Relaxed structures from a DFT study of interstitial H at the perfect screw dislocation in GaAs (F-43m)

They can include metastable forms and reference structures, such as a clean host or a free molecule. Learned potentials proposed many of the starting structures, and made any amorphous part.

The defect in the dipole's cell (As288Ga288H, charge -1), relaxed in r2SCAN:
577
Lattice="21.2493 -19.6576 2.0034 20.655 19.6576 -2.0062 0 0 16.0337" pbc="T T T"
Ga 30.106 10.229 -0.966
As 13.842 9.349 -0.759
As 27.776 9.46 -0.753
Ga 13.839 6.895 -0.685
As 25.471 6.173 -0.562
Ga 16.156 10.179 -0.6
Ga 23.127 10.258 -0.568
As 16.155 12.633 -0.565
Ga 25.43 13.561 -0.592
As 18.513 6.12 -0.509
Ga 20.824 6.961 -0.49
As 20.813 9.417 -0.531
As 23.116 12.716 -0.507
Ga 18.462 13.476 -0.473
Ga 18.541 3.668 -0.366
As 18.438 15.929 -0.327
Ga 20.736 16.785 -0.294
Ga 40.714 0.398 0.025
As 20.656 19.234 -0.029
Ga 33.756 0.296 0.055
Ga 5.787 0.485 0.113
As 25.698 -3.658 0.378
Ga 14.12 -2.957 0.379
Ga 28.009 -2.8 0.45
As 5.686 2.925 0.385
Ga 35.972 3.613 0.456
Ga 30.025 0.476 0.57
Ga 8.002 3.698 0.618
As 11.852 -3.884 0.693
As 33.679 2.746 0.664
As 8.009 6.164 0.729
As 30.411 -6.931 0.826
Ga 11.809 -6.3 0.775
Ga 31.285 6.949 0.913
As 10.338 9.402 0.973
As 31.29 9.41 0.989
As 9.459 -6.971 1.123
Ga 10.33 6.942 1.057
Ga 32.727 -6.144 1.203
As 28.937 6.256 1.227
Ga 12.672 10.166 1.207
As 32.715 -3.679 1.287
As 12.727 2.783 1.326
Ga 28.961 3.829 1.302
Ga 26.615 10.285 1.289
As 15.02 6.085 1.364
Ga 24.305 6.995 1.446
As 17.328 9.374 1.42
As 24.297 9.453 1.42
As 26.615 12.746 1.363
Ga 14.99 13.439 1.434
Ga 7.041 -2.767 1.528
Ga 15.032 3.629 1.513
As 21.991 6.153 1.522
Ga 17.335 6.918 1.471
Ga 19.641 10.214 1.473
As 19.63 12.668 1.523
Ga 21.938 13.513 1.522
As 4.74 -3.637 1.585
Ga 35.035 -2.933 1.603
As 26.667 2.903 1.589
As 10.711 -0.568 1.659
As 19.708 2.848 1.675
Ga 22.012 3.697 1.66
As 21.904 15.966 1.679
Ga 12.945 0.368 1.914
Ga 26.6 0.43 1.894
As 17.496 -0.456 2.015
As 34.969 -0.492 2.007
As 24.329 -0.398 1.981
Ga 2.278 0.439 2.005
Ga 19.788 0.4 1.955
Ga 37.259 0.374 2.044
As 6.959 -0.332 2.095
As 20.002 -16.808 2.298
Ga 22.304 -15.954 2.31
As 22.194 -3.693 2.281
Ga 17.568 -2.907 2.268
Ga 24.496 -2.837 2.314
As 22.282 -13.499 2.446
As 19.921 -6.989 2.44
Ga 22.232 -6.145 2.439
As 15.268 -3.754 2.401
As 37.179 2.817 2.403
Ga 4.531 3.732 2.407
Ga 17.624 -12.743 2.498
Ga 24.593 -12.66 2.516
As 17.619 -10.285 2.546
As 24.594 -10.202 2.543
Ga 19.932 -9.445 2.492
Ga 15.278 -6.208 2.539
As 15.312 -13.58 2.604
As 26.913 -6.899 2.597
As 29.267 -3.61 2.593
Ga 10.611 -2.914 2.613
Ga 26.908 -9.354 2.673
As 9.175 3.012 2.719
Ga 12.964 -9.48 2.764
As 12.968 -7.029 2.776
Ga 29.245 -6.08 2.77
Ga 32.478 3.654 2.768
As 32.473 6.117 2.855
Ga 30.111 10.25 3.044
Ga 9.076 0.608 3.067
Ga 29.953 0.664 3.054
As 11.525 6.104 3.13
As 33.931 -7.046 3.196
Ga 8.289 -6.099 3.191
Ga 11.524 3.639 3.225
Ga 31.574 -2.893 3.329
As 30.119 3.07 3.302
Ga 13.848 6.902 3.329
Ga 27.771 7.032 3.271
As 13.844 9.355 3.254
As 27.777 9.483 3.27
As 8.314 -3.628 3.364
As 25.463 6.19 3.447
Ga 16.16 10.178 3.41
Ga 23.123 10.251 3.442
As 16.159 12.632 3.446
Ga 25.426 13.551 3.41
As 18.505 6.109 3.501
Ga 20.818 6.954 3.518
As 20.81 9.41 3.478
As 23.114 12.708 3.501
Ga 18.466 13.475 3.538
As 36.236 -3.768 3.577
Ga 3.546 -2.832 3.649
As 16.217 2.809 3.581
Ga 18.53 3.654 3.646
Ga 25.482 3.733 3.564
Ga 38.531 -2.912 3.703
As 23.175 2.89 3.685
As 18.443 15.929 3.686
Ga 20.739 16.787 3.72
As 27.85 -0.33 3.918
As 38.484 -0.46 3.977
As 3.388 -0.393 3.99
As 20.934 -0.428 3.986
Ga 16.263 0.37 3.961
Ga 23.203 0.44 3.951
Ga 40.765 0.4 4.019
As 20.66 19.236 4.002
As 13.935 -0.483 4.066
Ga 5.654 0.44 4.074
Ga 33.896 0.364 4.095
As 23.478 -16.77 4.29
Ga 18.828 -15.998 4.339
As 18.731 -3.73 4.288
Ga 21.029 -2.876 4.254
As 31.648 -0.555 4.335
Ga 18.758 -6.183 4.437
As 25.688 -3.639 4.382
Ga 14.078 -2.928 4.387
Ga 27.992 -2.766 4.437
As 5.708 2.908 4.395
As 18.802 -13.541 4.481
As 25.76 -13.473 4.526
Ga 21.112 -12.697 4.46
As 21.104 -10.241 4.498
Ga 23.419 -9.399 4.531
As 16.451 -7.023 4.529
As 23.409 -6.943 4.469
Ga 35.987 3.629 4.47
Ga 16.455 -9.477 4.568
Ga 25.725 -6.097 4.555
Ga 14.143 -12.76 4.652
Ga 28.074 -12.652 4.695
As 14.145 -10.307 4.719
As 28.077 -10.201 4.699
As 11.744 -3.662 4.679
As 33.682 2.787 4.662
Ga 7.996 3.833 4.678
As 30.415 -6.969 4.835
Ga 11.759 -6.147 4.776
As 7.987 6.253 4.752
Ga 30.406 -9.422 4.925
Ga 31.277 6.95 4.92
As 10.342 9.405 4.983
As 31.286 9.41 4.994
As 9.45 -6.943 5.14
Ga 10.334 6.951 5.063
Ga 32.768 -6.294 5.182
As 32.809 -3.875 5.247
As 28.939 6.221 5.246
Ga 12.677 10.157 5.232
Ga 28.928 3.773 5.348
Ga 26.601 10.298 5.303
As 12.72 2.734 5.367
As 15.014 6.069 5.379
As 17.328 9.368 5.431
As 24.292 9.451 5.433
As 26.598 12.748 5.379
Ga 14.993 13.435 5.445
Ga 7.06 -2.808 5.504
Ga 15.03 3.606 5.536
As 21.986 6.156 5.534
Ga 17.331 6.91 5.483
Ga 24.297 6.993 5.461
Ga 19.642 10.212 5.484
As 19.635 12.668 5.534
Ga 21.945 13.516 5.531
As 4.746 -3.653 5.587
Ga 35.08 -2.962 5.59
As 26.628 2.931 5.586
Ga 9.039 0.557 5.673
As 19.708 2.849 5.685
Ga 22.012 3.701 5.671
As 21.916 15.972 5.688
Ga 19.772 0.399 5.943
Ga 26.649 0.481 5.85
As 17.491 -0.463 5.968
As 35.131 -0.515 5.967
As 6.831 -0.387 6.027
As 24.367 -0.382 5.975
Ga 37.375 0.37 6.031
Ga 12.85 0.329 6.131
Ga 2.291 0.439 6.055
As 20.011 -16.81 6.306
Ga 22.31 -15.96 6.316
As 22.197 -3.687 6.295
Ga 17.559 -2.91 6.266
Ga 24.498 -2.825 6.326
As 15.26 -3.761 6.383
As 37.194 2.806 6.403
Ga 4.53 3.73 6.39
As 22.286 -13.505 6.453
Ga 17.627 -12.737 6.51
Ga 24.596 -12.663 6.526
Ga 19.934 -9.441 6.504
As 19.923 -6.985 6.453
Ga 15.276 -6.215 6.535
Ga 22.234 -6.141 6.451
As 15.315 -13.569 6.621
As 17.622 -10.279 6.56
As 24.588 -10.21 6.551
As 26.899 -6.932 6.598
As 29.222 -3.665 6.565
Ga 12.96 -9.48 6.739
Ga 26.907 -9.387 6.674
As 12.959 -7.025 6.724
As 9.17 2.87 6.652
Ga 29.224 -6.121 6.767
Ga 10.609 -3.014 6.827
Ga 32.431 3.637 6.785
As 31.633 -0.587 6.915
As 32.456 6.105 6.86
Ga 31.561 -3.023 7.127
As 10.695 -0.589 7.083
As 11.508 6.102 7.135
Ga 30.105 10.239 7.055
As 33.936 -7.06 7.229
Ga 8.268 -6.105 7.213
Ga 11.48 3.641 7.202
As 30.096 2.929 7.293
Ga 13.84 6.891 7.34
Ga 27.761 7.045 7.264
As 13.842 9.345 7.271
As 27.77 9.487 7.273
As 8.272 -3.648 7.405
Ga 16.158 10.175 7.42
Ga 25.431 13.56 7.431
As 18.513 6.12 7.514
As 25.462 6.186 7.459
Ga 20.825 6.962 7.533
As 20.813 9.417 7.491
Ga 23.127 10.26 7.454
As 16.156 12.629 7.458
As 23.117 12.717 7.516
Ga 18.464 13.473 7.547
As 36.236 -3.771 7.595
As 16.243 2.814 7.601
Ga 25.484 3.728 7.603
Ga 38.53 -2.916 7.715
Ga 3.562 -2.825 7.655
As 23.175 2.889 7.697
Ga 18.543 3.668 7.658
As 18.44 15.926 7.698
Ga 20.738 16.783 7.727
As 27.71 -0.414 7.897
Ga 33.797 0.313 7.893
Ga 23.206 0.438 7.947
As 38.477 -0.469 8.012
As 3.489 -0.382 8.013
As 20.916 -0.422 7.992
Ga 16.427 0.379 7.971
Ga 40.748 0.399 8.042
As 20.658 19.231 7.999
As 14.185 -0.505 8.056
Ga 5.791 0.484 8.133
Ga 29.884 0.612 8.146
As 23.476 -16.768 8.305
Ga 18.836 -15.995 8.347
As 18.72 -3.723 8.296
Ga 21.022 -2.871 8.263
Ga 18.75 -6.178 8.447
As 25.681 -3.665 8.387
Ga 14.122 -2.955 8.399
As 5.688 2.924 8.404
As 18.806 -13.542 8.487
As 25.763 -13.473 8.539
Ga 21.115 -12.7 8.466
As 21.105 -10.246 8.506
Ga 23.417 -9.406 8.54
As 16.438 -7.017 8.54
As 23.404 -6.953 8.478
Ga 27.994 -2.826 8.451
Ga 35.969 3.597 8.462
Ga 16.445 -9.475 8.578
Ga 25.719 -6.117 8.561
As 33.658 2.728 8.634
Ga 8.003 3.699 8.636
Ga 14.126 -12.751 8.662
Ga 28.07 -12.634 8.739
As 14.123 -10.285 8.727
As 28.075 -10.187 8.724
As 11.853 -3.881 8.712
As 8.009 6.164 8.748
As 30.408 -6.964 8.838
Ga 11.811 -6.296 8.794
Ga 30.409 -9.42 8.936
Ga 31.287 6.953 8.933
As 10.336 9.404 8.995
As 31.291 9.413 9.006
As 9.459 -6.963 9.142
Ga 10.33 6.944 9.076
Ga 32.739 -6.216 9.17
As 32.757 -3.767 9.192
As 28.937 6.266 9.236
Ga 12.665 10.185 9.23
As 12.727 2.785 9.346
Ga 28.961 3.844 9.319
Ga 26.615 10.286 9.322
As 15.018 6.09 9.39
As 17.326 9.376 9.443
As 24.297 9.454 9.444
As 26.616 12.747 9.389
Ga 14.977 13.451 9.445
Ga 7.041 -2.766 9.549
Ga 15.031 3.633 9.536
As 21.993 6.154 9.546
Ga 17.334 6.921 9.493
Ga 24.305 6.997 9.473
Ga 19.639 10.216 9.494
As 19.626 12.67 9.546
Ga 21.935 13.514 9.543
As 4.741 -3.638 9.607
Ga 35.053 -2.933 9.585
As 26.674 2.898 9.589
As 10.711 -0.567 9.677
As 19.713 2.848 9.699
Ga 22.018 3.697 9.688
As 21.899 15.966 9.703
As 34.949 -0.49 9.922
Ga 12.944 0.37 9.934
Ga 26.614 0.422 9.899
As 17.5 -0.455 10.042
As 24.338 -0.398 9.993
Ga 2.279 0.438 10.028
Ga 19.793 0.401 9.992
Ga 37.252 0.362 10.011
As 6.958 -0.331 10.117
As 20.008 -16.81 10.318
Ga 22.308 -15.954 10.329
As 22.198 -3.693 10.299
Ga 17.57 -2.906 10.29
Ga 24.503 -2.837 10.337
As 15.269 -3.754 10.42
As 37.163 2.803 10.415
Ga 4.532 3.733 10.426
As 22.281 -13.501 10.464
Ga 17.619 -12.75 10.514
Ga 24.592 -12.664 10.534
Ga 19.93 -9.448 10.509
As 19.921 -6.991 10.457
Ga 22.232 -6.145 10.458
As 15.304 -13.591 10.616
As 17.617 -10.29 10.563
As 24.588 -10.208 10.561
As 26.901 -6.917 10.61
Ga 15.279 -6.208 10.558
As 29.243 -3.66 10.579
Ga 10.611 -2.913 10.632
Ga 29.989 0.658 10.625
Ga 26.901 -9.367 10.689
As 9.175 3.015 10.738
Ga 12.965 -9.479 10.783
As 12.969 -7.028 10.794
Ga 29.23 -6.114 10.778
Ga 32.479 3.631 10.776
As 32.476 6.099 10.864
Ga 9.076 0.61 11.086
As 11.523 6.111 11.15
Ga 30.113 10.243 11.066
As 33.912 -7.021 11.221
Ga 8.289 -6.098 11.212
Ga 31.588 -3.029 11.167
Ga 11.524 3.644 11.244
As 30.14 2.998 11.265
Ga 13.842 6.92 11.35
Ga 27.788 7.002 11.305
As 13.833 9.38 11.28
As 27.784 9.461 11.295
As 8.315 -3.627 11.384
Ga 16.153 10.193 11.428
Ga 25.425 13.552 11.431
As 18.505 6.11 11.52
As 25.472 6.18 11.467
Ga 20.818 6.955 11.538
As 20.809 9.411 11.497
Ga 23.123 10.252 11.463
As 16.142 12.647 11.465
As 23.113 12.708 11.52
As 36.212 -3.756 11.592
As 31.722 -0.656 11.619
As 16.218 2.808 11.6
Ga 25.506 3.721 11.582
Ga 18.453 13.485 11.556
Ga 38.511 -2.907 11.717
Ga 3.543 -2.832 11.67
As 23.196 2.884 11.706
Ga 18.531 3.655 11.666
As 18.421 15.939 11.707
Ga 20.722 16.79 11.739
As 27.971 -0.321 11.855
As 38.439 -0.458 11.985
As 3.386 -0.393 12.013
As 20.969 -0.425 12.014
Ga 16.261 0.37 11.983
Ga 23.254 0.433 11.99
Ga 40.732 0.397 12.033
As 20.635 19.239 12.018
As 13.933 -0.484 12.085
Ga 33.893 0.341 12.061
Ga 5.652 0.442 12.095
As 23.478 -16.771 12.31
As 18.739 -3.729 12.307
Ga 21.04 -2.874 12.275
Ga 18.815 -16.004 12.353
As 25.719 -3.629 12.393
Ga 14.077 -2.928 12.406
Ga 28.038 -2.754 12.448
As 5.709 2.91 12.413
As 18.797 -13.546 12.497
As 25.761 -13.471 12.545
Ga 21.109 -12.699 12.477
As 21.104 -10.241 12.516
Ga 23.42 -9.396 12.549
As 16.453 -7.025 12.547
As 23.416 -6.938 12.486
Ga 18.761 -6.183 12.456
Ga 35.959 3.608 12.49
Ga 16.455 -9.48 12.585
Ga 25.735 -6.088 12.572
Ga 14.141 -12.768 12.669
Ga 28.075 -12.648 12.713
As 14.144 -10.314 12.736
As 28.078 -10.196 12.717
As 11.744 -3.664 12.697
As 33.655 2.754 12.68
Ga 7.997 3.837 12.696
Ga 11.759 -6.15 12.795
As 7.988 6.259 12.771
Ga 30.404 -9.406 12.945
As 30.41 -6.952 12.854
Ga 31.286 6.924 12.942
As 10.338 9.422 13.002
As 31.288 9.39 13.011
H 31.22 -0.666 13.06
Ga 10.334 6.964 13.081
As 9.451 -6.949 13.159
Ga 32.747 -6.214 13.205
As 32.74 -3.787 13.269
As 28.969 6.136 13.261
Ga 12.663 10.206 13.255
Ga 26.606 10.287 13.32
As 12.719 2.734 13.382
Ga 28.986 3.657 13.407
As 15.013 6.072 13.391
As 17.324 9.374 13.444
As 24.294 9.444 13.449
As 26.6 12.74 13.395
Ga 7.059 -2.808 13.522
Ga 15.028 3.608 13.55
As 21.989 6.152 13.549
Ga 17.329 6.915 13.498
Ga 24.303 6.985 13.478
Ga 19.638 10.216 13.499
As 19.63 12.673 13.546
Ga 14.976 13.458 13.467
Ga 21.941 13.519 13.546
As 4.745 -3.653 13.606
Ga 35.037 -2.936 13.599
As 26.655 2.914 13.607
Ga 9.039 0.558 13.691
As 19.714 2.847 13.7
Ga 22.021 3.698 13.685
As 21.911 15.975 13.7
Ga 26.805 0.474 13.867
As 17.499 -0.465 13.983
As 35.034 -0.506 14.023
As 6.832 -0.387 14.045
As 24.476 -0.379 13.999
Ga 19.782 0.397 13.959
Ga 37.296 0.351 14.043
Ga 12.847 0.328 14.147
Ga 2.273 0.44 14.071
As 19.999 -16.811 14.322
Ga 22.301 -15.961 14.332
As 22.219 -3.681 14.311
Ga 17.561 -2.912 14.282
Ga 24.528 -2.823 14.343
As 15.261 -3.764 14.4
As 37.175 2.797 14.424
Ga 4.527 3.732 14.406
As 22.285 -13.504 14.47
Ga 17.619 -12.745 14.527
Ga 24.596 -12.659 14.542
Ga 19.933 -9.441 14.521
As 19.928 -6.984 14.47
Ga 22.241 -6.137 14.468
As 15.307 -13.584 14.638
As 17.62 -10.284 14.577
As 24.593 -10.203 14.568
As 26.913 -6.912 14.616
Ga 15.275 -6.218 14.552
As 29.261 -3.607 14.597
Ga 26.912 -9.371 14.691
As 12.958 -7.032 14.741
As 9.17 2.872 14.669
Ga 12.959 -9.489 14.757
Ga 29.235 -6.067 14.783
Ga 10.608 -3.016 14.843
Ga 32.406 3.594 14.85
As 32.457 6.076 14.885
As 10.693 -0.59 15.1
As 11.508 6.104 15.149
Ga 8.268 -6.109 15.23
Ga 31.584 -2.848 15.225
As 31.675 -0.449 15.196
Ga 11.48 3.642 15.217
As 33.905 -6.998 15.265
Ga 27.781 7.008 15.268
As 8.271 -3.651 15.421
As 30.113 2.798 15.404
As 36.199 -3.75 15.615
As 16.242 2.812 15.611
Ga 25.495 3.714 15.622
Ga 38.499 -2.906 15.738
Ga 3.558 -2.823 15.669
As 23.182 2.884 15.709
Ga 23.242 0.431 15.946
As 38.431 -0.459 16.034
As 3.484 -0.38 16.024
As 20.939 -0.421 15.999
As 27.817 -0.383 16.006
Ga 16.424 0.376 15.979
As 14.183 -0.507 16.069
As 23.471 -16.767 16.32
As 18.724 -3.723 16.31
Ga 21.028 -2.87 16.274
Ga 18.818 -16.001 16.363
As 18.802 -13.545 16.504
Ga 21.111 -12.701 16.482
As 21.106 -10.245 16.523
As 23.411 -6.949 16.496
Ga 18.751 -6.178 16.462
As 25.764 -13.469 16.555
Ga 16.442 -9.478 16.594
Ga 23.419 -9.403 16.557
As 16.439 -7.019 16.555
Ga 25.726 -6.108 16.579
Ga 14.121 -12.762 16.682
As 14.122 -10.293 16.744
As 28.078 -10.175 16.742
Ga 28.071 -12.625 16.756
Ga 30.41 -9.394 16.956
